Computed values

Task: estimate the r²SCAN+rVV10 result for the etch step (*O)SiF3 + H2O(g) → *OH + SiF3(OH)(g) (H2O breaking the last Si-O back bond; once the site has reacted with 1 HF) on F/SiO2(0001) (α-quartz, F coverage 9.7 nm⁻²) (1.44 nm² cell).
Answer: Si-O distance at the transition state (a bond that the reaction forms) 1.74 Å, O-H distance at the transition state (a bond that the reaction forms) 1.27 Å, scissile O–H bond length in the transition structure 1.16 Å, scissile Si–O bond length in the transition structure 1.89 Å and lower bound on the imaginary frequency of the transition state 1076 1/cm